{"compound": "ordered WSi0.5Ge0.5", "space_group": "Pmmm", "method": "HSE", "calculated energy band gap [eV]": 0.00}
{"compound": "ordered SnS0.75Se0.25", "space_group": "C2/m", "method": "PET-OMat-S (machine-learned potential)", "frequency of the highest optical mode at Γ in the computed cell [cm-1]": 194.1}